Computed values

Bis(2,4-dimethylpentadienyl)ruthenium adsorbed on methylated amorphous SiO2 (a model of SiOCH), with 2.8 Si-CH3 and 1.4 OH per nm² (1.45 nm² cell) was studied in transition-state theory on r²SCAN+rVV10 (remark: not checked against measurements; one patch of a glass that a learned potential made; the slab may have a lower form), where its Arrhenius activation energy of molecular desorption at 250 °C equals 0.80 eV, its log10(ν_des / s⁻¹) for desorption of the intact molecule at 250 °C equals 18.1, its log10[k_des,mol (s⁻¹)] at 150 °C equals 8.6, its log10[k_des,mol (s⁻¹)] at 250 °C equals 10.4, its log10[k_des,mol (s⁻¹)] at 350 °C equals 11.6 and its log10[k_des,mol (s⁻¹)] at 450 °C equals 12.5.